compound, system, functional, remark, "lowest segregation energy E_seg,min with respect to the most stable solute site in bulk Ir (negative if bound) [eV]"
Al at the Σ3 (111)[1-10] symmetric tilt grain boundary (coherent twin) in fcc Ir, 1.3 solute atoms per nm², DFT-PBEsol, the same calculation in r2SCAN missed its lab check, -0.16